Compound & Space group & Case & Method & Remark & Result \\
\hline
Si₆Sn₅Ge & Cm & - & r²SCAN & - & hole effective mass mh* harmonically averaged over directions 0.121 m0 \\
Bi2Sb2Se3Te3 & Cm & - & r2SCAN+D3(BJ)-ATM & - & hole effective mass mh* harmonically averaged over directions 0.275 m0 \\
BiSbSe₂Te & C2/m & - & PBEsol+D3 & doubtful: the gap is so narrow that the bands may be inverted & hole effective mass mh* harmonically averaged over directions 0.093 m0 \\
Cd₂HfSnO₆ & R3 & - & GGA-PBEsol & - & hole effective mass mh* harmonically averaged over directions 2.362 m0 \\
AgSbBr₄ & P2/m & freestanding sheet, 2 ML & LDA & - & hole effective mass mh* harmonically averaged over directions 1.309 m0 \\
Ga2ScInO6 & P1 & - & r²SCAN & - & hole effective mass mh* harmonically averaged over directions 4.053 m0 \\
Ga₂Al₂P₃N & Fmm2 & - & optB88-vdW & - & hole effective mass mh* harmonically averaged over directions 0.354 m0 \\
Zn₃SSeTe & P3m1 & - & GGA-PBEsol & doubtful: the gap is so narrow that the bands may be inverted & hole effective mass mh* harmonically averaged over directions 0.179 m0 \\
In2Al3P4As & R3m & - & GGA-PBEsol & - & hole effective mass mh* harmonically averaged over directions 0.252 m0 \\
rhombohedral CrCl3 & R-3 & sheet, 1 layer & rev-vdW-DF2 & - & hole effective mass mh* harmonically averaged over directions 3.190 m0; maximum spin magnetic moment on a single atom 2.843 μ_B \\
AlIn₅P₅As & P1 & - & PBE+D3(BJ) & - & hole effective mass mh* harmonically averaged over directions 0.192 m0 \\
MgCdZn8Se10 & Pm & - & LDA & - & hole effective mass mh* harmonically averaged over directions 0.265 m0 \\
Li3AlGa2O6 & C2/m & - & GGA-PBEsol & doubtful & hole effective mass mh* harmonically averaged over directions 0.892 m0 \\
NaLiIn₂Te₄ & I422 & - & GGA-PBEsol & - & hole effective mass mh* harmonically averaged over directions 0.435 m0; highest Gamma-point phonon wavenumber of the calculated cell 189.9 cm^-1 \\
Mo₂SSe₂Te & P2₁/m & - & r²SCAN & - & hole effective mass mh* harmonically averaged over directions 1.112 m0 \\
GeSnSi4N8 & Pm & - & GGA-PBEsol & doubtful & hole effective mass mh* harmonically averaged over directions 1.586 m0 \\